Simulation summary

a-InGaZnO₄ (low density, 4.75 g/cc), O atom (bonded to 2 In and 1 Ga; to 2 In, 1 Ga and 1 Zn without the defect; 3.52 Å from the defect) at an O vacancy (charge +2; the missing O was bonded to 1 In and 3 Zn; nearest metals In at 2.0 Å, Zn at 2.0 Å, Zn at 2.3 Å, Zn at 3.1 Å and Zn at 3.2 Å) by DFT-r2SCAN (remark: not checked against measurements; a learned potential made the glass; without the cell's charged background, about 0.2 eV higher per unit of positive charge; with the core hole its sign may differ) → initial-state O 1s binding-energy shift (relative to its element's mean in the defect-free film) -0.43 eV, initial-state O 1s binding-energy shift (relative to the same atom without the defect) -0.56 eV
amorphous In-Zn oxide (In:Zn = 1:3), O atom (bonded to 2 In and 2 Zn; 3.07 Å from the defect) at an O vacancy (charge +2; the missing O was bonded to 2 In and 2 Zn; nearest metals In at 2.1 Å, Zn at 2.6 Å, Zn at 2.6 Å, In at 2.7 Å and Zn at 3.2 Å) by DFT-r2SCAN (remark: not checked against measurements; a learned potential made the glass; includes a lasting rearrangement of the glass; without the cell's charged background, about 0.2 eV higher per unit of positive charge; with the core hole its sign may differ) → initial-state O 1s binding-energy shift (relative to its element's mean in the defect-free film) 0.56 eV, initial-state O 1s binding-energy shift (relative to the same atom without the defect) 0.26 eV
amorphous oxide of In and Ga in the atomic ratio 1:2, O atom (neighbours Ga at 1.85 Å (which has 4 O), Ga at 1.90 Å (3 O), Ga at 1.93 Å (4 O); 2.2 Å from the defect) at an O vacancy (charge 0; the missing O was bonded to 4 Ga; nearest metals Ga at 1.8 Å, Ga at 2.1 Å, Ga at 2.3 Å, Ga at 2.3 Å and Ga at 3.2 Å) by DFT-r2SCAN (remark: not checked against measurements; a learned potential made the glass; with the core hole its sign may differ) → initial-state O 1s binding-energy shift (relative to its element's mean in the defect-free film) 0.53 eV, initial-state O 1s binding-energy shift (relative to the same atom without the defect) 0.70 eV
amorphous multicomponent oxide with In, Ga and Zn cations in a mole ratio of 5:1:3, O atom (bonded to 2 In and 1 Zn; to 3 In and 1 Zn without the defect; 3.30 Å from the defect) at an O vacancy (charge +2; the missing O was bonded to 3 In and 1 Zn; nearest metals Zn at 2.1 Å, In at 2.5 Å, In at 2.8 Å, In at 2.9 Å and Zn at 3.2 Å) by DFT-r2SCAN (remark: not checked against measurements; a learned potential made the glass; includes a lasting rearrangement of the glass; without the cell's charged background, about 0.2 eV higher per unit of positive charge; with the core hole its sign may differ) → initial-state O 1s binding-energy shift (relative to its element's mean in the defect-free film) -0.66 eV, initial-state O 1s binding-energy shift (relative to the same atom without the defect) -0.26 eV
amorphous oxide of In and Zn in the atomic ratio 1:1, O atom (neighbours Zn at 1.91 Å (which has 4 O), In at 2.15 Å (5 O), In at 2.19 Å (6 O), In at 2.20 Å (6 O)), quenched structure 3, no defects by DFT-r2SCAN (remark: not checked against measurements; a learned potential made the glass) → initial-state O 1s binding-energy shift (relative to its element's mean in the defect-free film) 0.23 eV
amorphous multicomponent oxide with In, Ga and Zn cations in a mole ratio of 2:1:1, O atom (bonded to 3 In and 1 Zn; 3.07 Å from the defect) at an O vacancy (charge +2; the missing O was bonded to 3 In and 1 Zn; nearest metals In at 2.1 Å, In at 2.4 Å, Zn at 2.5 Å, In at 2.8 Å and Zn at 3.1 Å) by DFT-r2SCAN (remark: not checked against measurements; a learned potential made the glass; includes a lasting rearrangement of the glass; without the cell's charged background, about 0.2 eV higher per unit of positive charge; with the core hole its sign may differ) → initial-state O 1s binding-energy shift (relative to its element's mean in the defect-free film) 0.28 eV, initial-state O 1s binding-energy shift (relative to the same atom without the defect) 0.13 eV
amorphous multicomponent oxide with In, Ga and Zn cations in a mole ratio of 3:1:1, O atom (bonded to 2 In, 1 Ga and 1 Zn; to 1 In, 1 Ga and 1 Zn without the defect; 2.74 Å from the defect) at an O vacancy (charge 0; the missing O was bonded to 2 In, 1 Ga and 1 Zn; nearest metals In at 1.4 Å, Ga at 1.7 Å, Zn at 2.5 Å, In at 2.5 Å and In at 3.7 Å) by DFT-r2SCAN (remark: not checked against measurements; a learned potential made the glass; with the core hole its sign may differ) → initial-state O 1s binding-energy shift (relative to its element's mean in the defect-free film) -0.35 eV, initial-state O 1s binding-energy shift (relative to the same atom without the defect) 0.06 eV
amorphous multicomponent oxide with In, Ga and Zn cations in a mole ratio of 2:1:2, O atom (bonded to 1 Ga and 2 Zn; 3.64 Å from the defect) at interstitial H (charge +1; as a hydroxyl; nearest metals Ga at 2.4 Å, In at 2.4 Å, In at 2.7 Å, Zn at 2.8 Å and Zn at 3.0 Å) by DFT-r2SCAN (remark: not checked against measurements; a learned potential made the glass; without the cell's charged background, about 0.2 eV higher per unit of positive charge; with the core hole its sign may differ) → initial-state O 1s binding-energy shift (relative to its element's mean in the defect-free film) -0.15 eV, initial-state O 1s binding-energy shift (relative to the same atom without the defect) 0.24 eV
amorphous oxide of In and Zn in the atomic ratio 2:1, O atom (bonded to 3 In and 1 Zn; 2.82 Å from the defect) at an O vacancy (charge +2; the missing O was bonded to 3 In; nearest metals In at 2.2 Å, In at 2.4 Å, In at 2.6 Å, In at 3.2 Å and Zn at 3.3 Å) by DFT-r2SCAN (remark: not checked against measurements; a learned potential made the glass; without the cell's charged background, about 0.2 eV higher per unit of positive charge; with the core hole its sign may differ) → initial-state O 1s binding-energy shift (relative to its element's mean in the defect-free film) 0.97 eV, initial-state O 1s binding-energy shift (relative to the same atom without the defect) 0.37 eV
amorphous In-Ga-Zn oxide (In:Ga:Zn = 1:1:4), O atom (bonded to 1 In, 1 Ga and 1 Zn; 3.72 Å from the defect) at interstitial H (charge -1; as H on metal; nearest metals Ga at 1.6 Å, In at 2.2 Å, Zn at 2.5 Å, In at 3.4 Å and Ga at 3.5 Å) by DFT-r2SCAN (remark: not checked against measurements; a learned potential made the glass; usually not the lowest form at this charge; includes a lasting rearrangement of the glass; without the cell's charged background, about 0.2 eV higher per unit of positive charge; with the core hole its sign may differ) → initial-state O 1s binding-energy shift (relative to its element's mean in the defect-free film) 0.12 eV, initial-state O 1s binding-energy shift (relative to the same atom without the defect) 0.06 eV
amorphous Ga-Zn oxide (Ga:Zn = 1:5), O atom (bonded to 1 Ga and 3 Zn; 3.11 Å from the defect) at an O vacancy holding one H (charge +1; as H on metal; the missing O was bonded to 4 Zn; nearest metals Zn at 1.7 Å, Zn at 2.1 Å, Zn at 2.7 Å, Zn at 2.7 Å and Ga at 3.2 Å) by DFT-r2SCAN (remark: not checked against measurements; a learned potential made the glass; without the cell's charged background, about 0.2 eV higher per unit of positive charge; with the core hole its sign may differ) → initial-state O 1s binding-energy shift (relative to its element's mean in the defect-free film) 0.46 eV, initial-state O 1s binding-energy shift (relative to the same atom without the defect) 0.01 eV
amorphous multicomponent oxide with In, Ga and Zn cations in a mole ratio of 5:1:6, O atom (bonded to 1 In and 3 Zn; 2.87 Å from the defect) at interstitial H (charge -1; as a hydroxyl; nearest metals In at 2.2 Å, Zn at 2.4 Å, Zn at 2.5 Å, In at 2.5 Å and In at 2.9 Å) by DFT-r2SCAN (remark: not checked against measurements; a learned potential made the glass; metals trap two of the electrons, and in HSE06 such forms are almost never as stable as charge +1; includes a lasting rearrangement of the glass; without the cell's charged background, about 0.2 eV higher per unit of positive charge; with the core hole its sign may differ) → initial-state O 1s binding-energy shift (relative to its element's mean in the defect-free film) 0.40 eV, initial-state O 1s binding-energy shift (relative to the same atom without the defect) 0.09 eV
amorphous oxide of Ga and Zn in the atomic ratio 5:1, O atom (bonded to 3 Ga; 2.62 Å from the defect) at interstitial H (charge +1; as a hydroxyl; nearest metals Ga at 2.3 Å, Ga at 2.4 Å, Zn at 2.4 Å, Ga at 2.7 Å and Ga at 2.8 Å) by DFT-r2SCAN (remark: not checked against measurements; a learned potential made the glass; without the cell's charged background, about 0.2 eV higher per unit of positive charge; with the core hole its sign may differ) → initial-state O 1s binding-energy shift (relative to its element's mean in the defect-free film) -0.05 eV, initial-state O 1s binding-energy shift (relative to the same atom without the defect) -0.26 eV
amorphous multicomponent oxide with In, Ga and Zn cations in a mole ratio of 1:3:2, O atom (bonded to 2 Ga and 1 Zn; 3.62 Å from the defect) (the higher in shift of 2 such) at interstitial H (charge -1; as a hydroxyl; nearest metals Ga at 2.4 Å, Zn at 2.6 Å, In at 2.9 Å, Zn at 3.0 Å and Zn at 3.0 Å) by DFT-r2SCAN (remark: not checked against measurements; a learned potential made the glass; metals trap two of the electrons, and in HSE06 such forms are almost never as stable as charge +1; includes a lasting rearrangement of the glass; without the cell's charged background, about 0.2 eV higher per unit of positive charge; with the core hole its sign may differ) → initial-state O 1s binding-energy shift (relative to its element's mean in the defect-free film) 0.10 eV, initial-state O 1s binding-energy shift (relative to the same atom without the defect) -0.32 eV
amorphous multicomponent oxide with In, Ga and Zn cations in a mole ratio of 4:1:1, O atom (bonded to 3 In; 2.50 Å from the defect) at interstitial H (charge -1; as a hydroxyl; nearest metals In at 2.5 Å, Zn at 2.6 Å, In at 2.7 Å, In at 2.7 Å and In at 3.0 Å) by DFT-r2SCAN (remark: not checked against measurements; a learned potential made the glass; it may ionize in a larger cell; metals trap two of the electrons, and in HSE06 such forms are almost never as stable as charge +1; without the cell's charged background, about 0.2 eV higher per unit of positive charge; with the core hole its sign may differ) → initial-state O 1s binding-energy shift (relative to its element's mean in the defect-free film) -0.69 eV, initial-state O 1s binding-energy shift (relative to the same atom without the defect) -0.02 eV
amorphous multicomponent oxide with In, Ga and Zn cations in a mole ratio of 2:3:1, O atom (bonded to 1 In, 1 Ga and 2 Zn; 3.72 Å from the defect) at an O vacancy holding one H (charge +1; as H on metal; the missing O was bonded to 1 In, 2 Ga and 1 Zn; nearest metals Ga at 2.0 Å, Ga at 2.2 Å, Zn at 2.2 Å, In at 2.6 Å and Ga at 2.9 Å) by DFT-r2SCAN (remark: not checked against measurements; a learned potential made the glass; includes a lasting rearrangement of the glass; without the cell's charged background, about 0.2 eV higher per unit of positive charge; with the core hole its sign may differ) → initial-state O 1s binding-energy shift (relative to its element's mean in the defect-free film) 0.92 eV, initial-state O 1s binding-energy shift (relative to the same atom without the defect) 0.88 eV
amorphous Ga₂O₃ (a-Ga₂O₃), O atom (bonded to 3 Ga; 2.80 Å from the defect) at an O vacancy holding one H (charge -1; as H on metal; the missing O was bonded to 3 Ga; nearest metals Ga at 1.7 Å, Ga at 1.9 Å, Ga at 2.3 Å, Ga at 3.4 Å and Ga at 3.6 Å) by DFT-r2SCAN (remark: not checked against measurements; a learned potential made the glass; metals trap two of the electrons, and in HSE06 such forms are almost never as stable as charge +1; without the cell's charged background, about 0.2 eV higher per unit of positive charge; with the core hole its sign may differ) → initial-state O 1s binding-energy shift (relative to its element's mean in the defect-free film) 0.21 eV, initial-state O 1s binding-energy shift (relative to the same atom without the defect) 0.03 eV
amorphous oxide of In and Ga in the atomic ratio 3:1, O atom (bonded to 4 In; 3.21 Å from the defect) at an O vacancy holding one H (charge -1; as H on metal; the missing O was bonded to 2 In and 2 Ga; nearest metals Ga at 2.0 Å, In at 2.2 Å, In at 2.4 Å, Ga at 2.5 Å and Ga at 3.3 Å) by DFT-r2SCAN (remark: not checked against measurements; a learned potential made the glass; it may ionize in a larger cell; metals trap two of the electrons, and in HSE06 such forms are almost never as stable as charge +1; includes a lasting rearrangement of the glass; without the cell's charged background, about 0.2 eV higher per unit of positive charge; with the core hole its sign may differ) → initial-state O 1s binding-energy shift (relative to its element's mean in the defect-free film) 0.04 eV, initial-state O 1s binding-energy shift (relative to the same atom without the defect) 0.02 eV
amorphous multicomponent oxide with In, Ga and Zn cations in a mole ratio of 10:1:1, O atom (bonded to 3 In and 1 Zn; 3.20 Å from the defect) at an O vacancy (charge +2; the missing O was bonded to 3 In; nearest metals In at 1.9 Å, In at 2.2 Å, In at 2.6 Å, In at 3.5 Å and In at 3.7 Å) by DFT-r2SCAN (remark: not checked against measurements; a learned potential made the glass; the structure isn't a minimum in HSE06; includes a lasting rearrangement of the glass; without the cell's charged background, about 0.2 eV higher per unit of positive charge; with the core hole its sign may differ) → initial-state O 1s binding-energy shift (relative to its element's mean in the defect-free film) 0.31 eV, initial-state O 1s binding-energy shift (relative to the same atom without the defect) 0.11 eV
amorphous In-Zn oxide (In:Zn = 1:2), O atom (bonded to 1 In and 3 Zn; 3.47 Å from the defect) at interstitial H (charge -1; as a hydroxyl; nearest metals Zn at 2.3 Å, Zn at 2.4 Å, Zn at 2.5 Å, In at 2.8 Å and Zn at 3.0 Å) by DFT-r2SCAN (remark: not checked against measurements; a learned potential made the glass; metals trap two of the electrons, and in HSE06 such forms are almost never as stable as charge +1; without the cell's charged background, about 0.2 eV higher per unit of positive charge; with the core hole its sign may differ) → initial-state O 1s binding-energy shift (relative to its element's mean in the defect-free film) 0.44 eV, initial-state O 1s binding-energy shift (relative to the same atom without the defect) -0.24 eV
amorphous multicomponent oxide with In, Ga and Zn cations in a mole ratio of 4:2:3, O atom (bonded to 2 In and 1 Zn; 3.01 Å from the defect) at interstitial H (charge +1; as a hydroxyl; nearest metals Zn at 2.5 Å, Zn at 2.7 Å, Zn at 2.8 Å, In at 2.9 Å and Ga at 3.6 Å) by DFT-r2SCAN (remark: not checked against measurements; a learned potential made the glass; without the cell's charged background, about 0.2 eV higher per unit of positive charge; with the core hole its sign may differ) → initial-state O 1s binding-energy shift (relative to its element's mean in the defect-free film) -0.82 eV, initial-state O 1s binding-energy shift (relative to the same atom without the defect) 0.13 eV
amorphous multicomponent oxide with In, Ga and Zn cations in a mole ratio of 2:1:3, O atom (bonded to 2 In and 2 Zn; 3.46 Å from the defect) at interstitial H (charge +1; as a hydroxyl; nearest metals Zn at 2.4 Å, Zn at 2.4 Å, In at 2.7 Å, In at 2.8 Å and In at 2.8 Å) by DFT-r2SCAN (remark: not checked against measurements; a learned potential made the glass; without the cell's charged background, about 0.2 eV higher per unit of positive charge; with the core hole its sign may differ) → initial-state O 1s binding-energy shift (relative to its element's mean in the defect-free film) 0.07 eV, initial-state O 1s binding-energy shift (relative to the same atom without the defect) 0.12 eV